{"compound": "TaN", "space_group": "P-62m", "system": "silicon impurity atoms dissolved, rich limits set by the pure elements or spontaneous vacancies, ignoring other compounds", "method": "PBEsol on r²SCAN geometries", "remark": "the same calculation in r2SCAN missed its lab check; may not be converged with the cell's size; this route is in doubt", "equilibrium activation energy of diffusion by Ta vacancies, from its most stable site (Ta-rich) [eV]": 6.79, "equilibrium activation energy of diffusion by Ta vacancies, from its most stable site (N-rich) [eV]": 4.10}
{"compound": "Ta2C", "space_group": "P-3m1", "system": "iridium impurity atoms dissolved, rich limits set by the pure elements or spontaneous vacancies, ignoring other compounds", "method": "PBEsol on r²SCAN geometries", "remark": "the same calculation in r2SCAN missed its lab check; this route is in doubt", "equilibrium activation energy of diffusion by Ta vacancies, from its most stable site (Ta-rich) [eV]": 7.69, "equilibrium activation energy of diffusion by Ta vacancies, from its most stable site (C-rich) [eV]": 6.69}
{"compound": "Ta2N", "space_group": "P-31m", "system": "lanthanum impurity atoms dissolved, rich limits set by the pure elements or spontaneous vacancies, ignoring other compounds", "method": "RPBE on r²SCAN geometries", "remark": "the same calculation in r2SCAN missed its lab check", "equilibrium activation energy of diffusion by Ta vacancies, from its most stable site (Ta-rich) [eV]": 5.43, "equilibrium activation energy of diffusion by Ta vacancies, from its most stable site (N-rich) [eV]": 4.25}
{"compound": "TaSi2", "space_group": "P6222", "system": "chromium impurity atoms dissolved, rich limits set by the pure elements or spontaneous vacancies, ignoring other compounds", "method": "r²SCAN", "remark": "this method missed its lab check; this route is in doubt", "equilibrium activation energy of diffusion by Ta vacancies, from its most stable site (Ta-rich) [eV]": 9.32, "equilibrium activation energy of diffusion by Ta vacancies, from its most stable site (Si-rich) [eV]": 7.47}